DFT results

crystal; space group; system; theory; remark; surface energy σ [J/m²]
ZnPo; F-43m; (110) surface, 11.1 Å film; r2SCAN+D3(BJ)-ATM+SOC; doubtful: it includes the strain energy of another functional's geometry; 0.3
Fe₆Ge₂P; P-62m; (10-10) surface plane, 21.8 Å thick layer; r2SCAN+rVV10; doubtful: it includes the strain energy of another functional's geometry; 1.8
Mg₃N₂; R-3c; (11-20) surface plane, 5.4 Å thick layer; HSE06 hybrid DFT; -; 1.6
Cd₃Zn₂S₂Te₃; Imm2; (100) surface plane, 6.4 Å thick layer; r2SCAN meta-GGA; -; 0.4
NaCuF₃; Pnma; (100) surface plane, 5.6 Å thick layer; PET-OMat-S (machine-learned potential); -; 0.3
MgAuSb; F-43m; (110) surface plane, 9.1 Å thick layer; SevenNet-l3i5 (machine-learned potential); -; 0.4
Co3PdNi6; P21/m; (010) surface, 5.2 Å film; HISS; doubtful: it includes the strain energy of another functional's geometry; 1.1
VSiSb; P4/nmm; (100) surface plane, 5.3 Å thick layer; r2SCAN meta-GGA; -; 1.5
HfNb₂C₃; P-3m1; (10-10) surface plane, 5.5 Å thick layer; DFT-LDA; doubtful: it includes the strain energy of another functional's geometry; 4.1
CsRbH₂Cl₄; I422; (100) surface plane, 14.3 Å thick layer; HSE06 hybrid DFT; -; 0.1
Sc3CP; Cmcm; (110) surface, 6.6 Å film; r2SCAN+D3(BJ); -; 2.0
BeHfSi; P6₃/mmc; (11-20) surface plane, 9.2 Å thick layer; DFT-LDA; doubtful: it includes the strain energy of another functional's geometry; 2.6
TiCo₃; I4/mmm; (100) surface plane, 5.3 Å thick layer; WC; doubtful: it includes the strain energy of another functional's geometry; 3.1
YPdGe₂; Cmcm; (001) surface plane, 4.3 Å thick layer; mBEEF; doubtful: it includes the strain energy of another functional's geometry; 1.1
BaPtTe; P63/mmc; (11-20) surface, 9.2 Å film; DFT (PBEsol); -; 0.6
Pb₃Sn₂S₂Te₃; Cm; (010) surface plane, 6.5 Å thick layer; PET-OMAD-S (machine-learned potential); -; 0.5
Ti4MoIr5; P4/mmm; (110) surface, 8.1 Å film; r2SCAN meta-GGA; -; 2.6
YBiO₃; R-3; (0001) surface plane, 9.8 Å thick layer; r2SCAN meta-GGA; -; 0.9
V₄Pd; Fmmm; (010) surface plane, 6.4 Å thick layer; r2SCAN meta-GGA; -; 2.4
SrAg2Te2; P-3m1; (10-11) surface, 10.6 Å film; PET-OMat-S (machine-learned potential); -; 0.1
CaZnP; C2/m; (001) surface plane, 12.5 Å thick layer; PET-OMat-S (machine-learned potential); -; 0.5
IrGa₂O₆; Pnnm; (001) surface plane, 12.5 Å thick layer; r2SCAN+D3(BJ); -; 1.9
In₂AlN₃; I-4m2; (100) surface plane, 8.4 Å thick layer; DFT-LDA; doubtful: it includes the strain energy of another functional's geometry; 1.9
RhAg₂F₈; C2/m; (001) surface plane, 8.7 Å thick layer; SevenNet-0 (machine-learned potential); -; 0.1
Zr₂CrN₃; Immm; (010) surface plane, 6.7 Å thick layer; PET-OMat-S (machine-learned potential); -; 1.0
CsGaH₄; Pnma; (100) surface plane, 9.9 Å thick layer; HSE06 hybrid DFT; doubtful: the cells may differ in a second way, such as a distortion that only some of them made, so their differences needn't come from the stated change; 0.1
Cu₅Ge; C2/m; (100) surface plane, 11.4 Å thick layer; DFT-LDA; doubtful: it includes the strain energy of another functional's geometry; 1.7
Sr₃SeTe₂; Immm; (010) surface plane, 13.0 Å thick layer; DFT (PBEsol); -; 0.3
MgZn₅O₆; C2/m; (100) surface plane, 6.4 Å thick layer; r2SCAN+D4; -; 1.0
Cs₂GeBr₆; Fm-3m; (110) surface plane, 11.3 Å thick layer; DFT (PBEsol); -; 0.1
Ru3Ga2Al; Cmmm; (100) surface, 8.4 Å film; AM05; doubtful: it includes the strain energy of another functional's geometry; 2.3
Y2Co3Ge; P63/mmc; (10-10) surface, 13.4 Å film; r2SCAN meta-GGA; -; 0.9